Within r2SCAN+DMFT on the frontier bands at 600 K, paramagnetic, LiTcO3 [R3c] (bands: r2scan, kelvin: 600) is found to have an E_g from paramagnetic frontier-band DMFT of 0.0 eV and a paramagnetic-state persistent on-site moment (one Cartesian component) from dynamical mean-field theory on the frontier bands of 0.9 μ_B.

Within r2SCAN+DMFT on the frontier bands at 600 K, paramagnetic, 2H-vanadium disulfide (bands: r2scan, kelvin: 600) is found to have an E_g from paramagnetic frontier-band DMFT of 0.0 eV, a mass enhancement from frontier-band DMFT of 1.2, a linear specific heat coefficient γ per mole of formula units from dynamical mean-field theory applied to the frontier bands of 8.2 mJ/(mol K²) and a paramagnetic-state persistent on-site moment (one Cartesian component) from dynamical mean-field theory on the frontier bands of 0.3 μ_B.